| crystal | system | functional | remark | result |
|---|---|---|---|---|
| a-SiCN:H (39 at.% H, Si36N22C28H54) | one NO molecule, bottleneck geometry for a single cell: centre to nearest atom of the empty glass 1.97 Å, shortest guest–glass separation N···H 2.09 Å | PBE0-D3(BJ) on r2SCAN+rVV10 geometries | not checked against measurements; the glass is a bond-switching model; the search can miss sites where the gas takes an electron or reacts | permeation barrier (highest point on the lowest-barrier path through the glass, relative to the free gas) 0.18 eV; migration energy Em (deepest site to the peak of the lowest-barrier path across the glass) 0.37 eV |
| amorphous hydrogenated carbon (a-C:H) containing 36 at.% hydrogen (C96H54 model) | one NH3 molecule | r2SCAN on r2SCAN+rVV10 geometries | not checked against measurements; the glass is a bond-switching model; for the intact gas, which may also react with the glass | median permeation activation energy EP (5 cells, maximum along the most favorable pathway through the glass, measured from the free gas) 1.81 eV; 5-cell median of the bottleneck energy on the easiest diffusion path through the glass, relative to the most stable site 1.88 eV |